[r²SCAN] W2O5 in Cmmm: atomic volume = 13 A^3/atom